Crystal	Space group	Case	Functional	Computed bandgap energy [eV]
tetragonal MgB2GeN4	I-42m	-1.2% axial strain in the [100] direction	GLLB-SC	5.35
rhombohedral AuSr2N	R-3m	-	HSE	1.22